Calculated properties

Q: What does LAK with a full core hole on r²SCAN geometries give for an O atom (neighbours Ga at 1.90 Å (which has 4 O), Ga at 1.98 Å (5 O), In at 2.20 Å (5 O), In at 2.23 Å (5 O); 2.24 Å from the defect) at an O vacancy (charge +2; the missing O was bonded to 3 In; nearest metals In at 1.9 Å, In at 2.3 Å, In at 2.3 Å, Ga at 3.0 Å and Ga at 3.5 Å) in a-InGaZnO₄ model prepared by cooling at 3 K/ps (1 eV broadening, energies calibrated against the measured ZnO peak) (remark: such values missed their lab check; a learned potential made the glass)?
A: The O K-edge absorption onset at a cross section of 0.25 Mb is 532.57 eV, the O K-edge XAS intensity-weighted average energy (IWAE, 528–548 eV) is 538.57 eV, the O K-edge XAS peak position (1st of 2 peaks) is 535.0 eV and the O K-edge absorption peak energy (2nd of 2 peaks) is 538.2 eV.